## Cr3Mg2S8Sc (R-3m), absolute temperature 300 K
r2SCAN results
frequency below which heat is carried in 100 nm grains (50%): 83 cm-1
frequency below which heat is carried in 100 nm grains (90%): 220 cm-1

## Th(NO3)2(OH)2·2H2O (C2/c), electron carriers
r²SCAN with spin–orbit coupling results
remark: The electrons are so heavy that they may hop rather than move in bands, which the calculation assumes
Seebeck coefficient at 600 K (doping 1e+18 per cm³): -753 μV/K
Seebeck coefficient at 600 K (doping 1e+19 per cm³): -554 μV/K
Seebeck coefficient at 600 K (doping 1e+20 per cm³): -356 μV/K
Seebeck coefficient at 600 K (doping 1e+21 per cm³): -157 μV/K